DFT results

HSE12s predicts that the (100) surface plane of tetragonal LaTiGe [P4/nmm, #129] (4.1 Å thick film) has a net spin moment of 0.46 μ_B/atom.
HSE12 gives the (100) surface plane of tetragonal RaSr2F6 [I4/mmm, #139] (6.3 Å thick film) a calculated band gap Eg of 7.27 eV.